- monoclinic Au3Sn2Sb2 in C2/m: r2SCAN theoretical band-gap energy 0.00 eV
- (001) monoclinic Na2ThAg2Se4 surface in C2/m, 6.9 Å thick layer: HISS theoretical band-gap energy 2.35 eV
- rhombohedral Sr4HgSn2 in R-3m, Bi-on-Sn substitution, 1/8 substitution: HSE12s largest local magnetic moment (spin contribution) 0.060 μ_B
- (110) tetragonal Ti2TaNbC4 surface in P4mm, 11.0 Å thick layer: PBEsol work function φ 3.83 eV
- famatinite Cu3SbS4, Nb-on-Sb substitution, 1/4 substitution: AM05 (remark: doubtful: the average over energy may be far from the value at the Fermi level itself, and can even change the other way) density of states within about 0.4 eV of the Fermi energy 0.294 states/eV per atom
- hexagonal Ni3AuIn2 in P-6m2, neutral antisite In on the Ni sublattice, 36 atoms per supercell, pure elements as reference: TM (remark: doubtful: it includes the strain energy of another functional's geometry) formation energy 0.33 eV
- monoclinic Sc6As2Te3Se in C2/m, neutral Sc vacancy defect (next to 2 As, 1 Se and 3 Te), 36 atoms per supercell, pure elements as reference: r2SCAN formation energy 1.53 eV
- vacancy-ordered double perovskite Rb2ZrCl6 in Fm-3m, neutral Rb vacancy, 36-atom cell: HSE06 (remark: doubtful) net spin magnetic moment per cell 1 μ_B
- (010) orthorhombic MnSnSb2O8 surface in Cmmm, 3.4 Å thick layer: HSE06 (remark: not the ground state; doubtful: it includes the strain energy of another functional's geometry) specific surface energy 0.91 J/m2
- trigonal La2PbI2 in P-3m1: SevenNet-l3i5+D3(BJ) (machine-learned potential) mean atomic volume 38.2 Å³ per atom
- monoclinic BaHfAs2O8 in C2/m: MACE-MPA-0 (machine-learned potential) mean atomic volume 16.7 Å³ per atom
- monoclinic TaNb3Ni2Si4 in Cm: BLYP (remark: doubtful: it includes the strain energy of another functional's geometry) formation energy -0.43 eV atom⁻¹
- (110) tetragonal Pt2Cu3 surface in P4_2/m, 8.2 Å thick layer: optPBE-vdW work function φ 5.03 eV
- tetragonal Sc4Bi2O in I4/mmm: HSE06 (remark: doubtful: it includes the strain energy of another functional's geometry) formation energy -1.30 eV atom⁻¹
- (100) tetragonal LaCuRhGe2 surface in I-4m2, 8.4 Å thick layer: r2SCAN density of states within about 0.2 eV of the Fermi energy 0.567 states/eV per atom
- rhombohedral SnSb2Te4 in R-3m: SCAN theoretical largest eigenvalue gap in the neighborhood of the Fermi level 0.254 eV, theoretical E_gap (HOMO-LUMO) 0.254 eV
- MgLa2GeO6 in R-3, In substituting for Mg, 1 in 4: r2SCAN lattice constant a 5.594 angstrom, c 13.47 angstrom, average distance from the dopant site to its 6 nearest neighbors 2.176 angstrom, ΔV/V (per-atom volumes) 3.686 %
- In4AlP3Sb2 in I-4m2, Ge substituting for Sb, 1 in 6: r²SCAN+D3(BJ) substitution energy E_sub 0.82 eV
- orthorhombic TaPt2 in Immm, neutral Ta vacancy defect, supercell size: 27 atoms: r²SCAN+SOC density of states within about 0.4 eV of the Fermi energy 0.538 states/eV per atom
- AcFI2, two-dimensional structure: PBEsol ionization potential 6.61 eV
- Ba4PdZn3 in Pmm2, Hg substituting for Zn (site 3 of 3), 1 in 12: r2SCAN lattice constant a 4.743 angstrom, b 4.742 angstrom, c 12.41 angstrom, average distance from the dopant site to its 2 nearest neighbors 2.896 angstrom, ΔV/V (per-atom volumes) 0.658 %
- (11-20) trigonal Y2SSeH2 surface in P-3m1, 9.4 Å thick layer: WC (remark: doubtful: it includes the strain energy of another functional's geometry) specific surface energy 1.17 J/m2
- trigonal Sr5PbTe6 in P-31m: HSE06 theoretical band-gap energy 2.77 eV
- orthorhombic Ca2CoCuO4 in Cmmm: SCAN+rVV10 (remark: doubtful: the run may have ended in a false, metastable or unconverged electronic or spin state) theoretical band-gap energy 0.00 eV
- orthorhombic Nb5WC2N4 in Imm2, neutral N vacancy defect (next to 6 Nb), 24 atoms per supercell, pure elements as reference: PBEsol formation energy 4.15 eV
- HfPd5Al in P4/mmm, Ti substituting for Hf, 25% Ti: optB88-vdW density of states within about 0.4 eV of the Fermi energy 0.216 states/eV per atom
- monoclinic Mg3Cd4S6Se in Cm, Au-on-Cd substitution (site 1 of 4), 1/8 substitution: r2SCAN substitution energy E_sub 2.48 eV
- tetragonal La4YCu5 in P4/mmm: v2-sregTM density of states within about 0.4 eV of the Fermi energy 1.026 states/eV per atom
- BC8 silicon, substitutional Na impurity, 1/64 substitution: r²SCAN+rVV10 (remark: doubtful) substitution energy E_sub 2.28 eV
- RbZn2BO3Br2 in R32, neutral Br vacancy, 36-atom cell, from the pure elements: PBEsol formation energy 3.66 eV
- Co3Cu in Pmmn: HSE06 (remark: doubtful: the cell isn't fully relaxed) theoretical band-gap energy 0.00 eV
- cubic V3Ga2N in P4_132, C-on-N substitution, 1/4 substitution: PET-MAD-S 1.6 (machine-learned potential) substitution energy E_sub 1.41 eV